Computed values

Calculations on Hf4GaSi in I422 with DFT-HSE06 yield a Debye temperature from elastic constants of 354.3 K.

With DFT-PBEsol, we obtain for MgSnZn2O4 in Cm a Debye temperature from elastic constants of 305.9 K.

With DFT-PBEsol, we obtain for palladium selenide (Pd$_{3}$Se$_{2}$) in Cmcm, No. 63 a Debye temperature from elastic constants of 250.6 K.

Calculations on SrCF in C2/m with DFT-PBEsol yield a Debye temperature from elastic constants of 249.7 K.

With DFT-r2SCAN, we obtain for PdPt3Ge2 in Pmc21 a Debye temperature from elastic constants of 212.6 K.

Calculations on In3BP4 in Pmm2 with DFT-r2SCAN yield a Debye temperature from elastic constants of 349.9 K.

Calculations on Ge1 Li4 S6 Si1 in Cm, No. 8 with PET-MAD-S 1.6 (machine-learned potential) yield a Debye temperature from elastic constants of 334.0 K.

Calculations on the La-Ir-Rh-Au compound La$_{2}$IrRhAu in Pm, No. 6 with MACE-MPA-0 (machine-learned potential) yield a Debye temperature from elastic constants of 176.3 K.